Formula	Symmetry	Method	E_surf [J m-2]
(001)-oriented BaMgH3Br surface	Pnma	DFT-r2SCAN	0.28
(11-20)-oriented HgCd2F6 surface	P-6	r²SCAN+rVV10	0.80